Q: What does a mean-field microkinetic model on r2SCAN+rVV10//rev-vdW-DF2 (worse than guessing on published processes) give for thermal ALD of NbSi2 on Si-terminated NbSi2(10-12) from NbBr5, then SiH3N(CH3)2 (doses: 10 Pa for 2 s then 100 Pa for 10 s, with 5 s purges) (remark: this model missed its lab check; some by-products' volatility is assumed; saturation is unsure, as dense layers rebuild the surface; etching, with solid NbN favoured; that may be false, as this functional puts deposition too far uphill)?
A: The net Nb gain per ALD cycle at a substrate temperature of 200 °C is -0.27 atoms/nm² and the net Si gain per ALD cycle at a substrate temperature of 200 °C is -0.55 atoms/nm².